## amorphous Ga-Zn oxide (Ga:Zn = 1:1), Ga atom (bonded to 4 O at 1.83 to 1.87 Å) (the lower in coupling of 2 such), defect-free, quenched sample 7
DFT-r2SCAN results
remark: such values missed their lab check; a learned potential made the glass
⁷¹Ga QCC (C_Q): 14.7 MHz
asymmetry parameter of the nuclear quadrupole interaction: 0.10

## a-InGaZnO (In:Ga:Zn = 1:4:1), Ga atom (bonded to 4 O; to 5 O without the defect; 2.88 Å from the defect) at interstitial H (charge -1; as a hydroxyl; nearest metals Zn at 2.4 Å, Ga at 2.5 Å, In at 2.6 Å, Zn at 2.7 Å and Zn at 2.7 Å)
HSE06 on r²SCAN geometries results
remark: such values missed their lab check; a learned potential made the glass; it may ionize in a larger cell; metals trap two of the electrons, and in HSE06 such forms are almost never as stable as charge +1
⁷¹Ga QCC (C_Q): -30.7 MHz

## amorphous In-Ga mixed oxide with a molar In-to-Ga ratio of 1:5, Ga atom (bonded to 5 O; 2.57 Å from the defect) at interstitial H (charge -1; as a hydroxyl; nearest metals Ga at 2.6 Å, Ga at 2.6 Å, Ga at 2.8 Å, Ga at 2.8 Å and In at 3.0 Å)
LAK on r²SCAN geometries results
remark: such values missed their lab check; a learned potential made the glass; the structure isn't a minimum in HSE06; metals trap two of the electrons, and in HSE06 such forms are almost never as stable as charge +1; includes a lasting rearrangement of the glass
⁷¹Ga QCC (C_Q): 16.3 MHz

## amorphous Ga-Zn mixed oxide with a molar Ga-to-Zn ratio of 5:1, Ga atom (bonded to 4 O at 1.80 to 1.94 Å), quenched structure 8, no defects
HSE06 on r²SCAN geometries results
remark: such values missed their lab check; a learned potential made the glass
⁷¹Ga QCC (C_Q): 18.1 MHz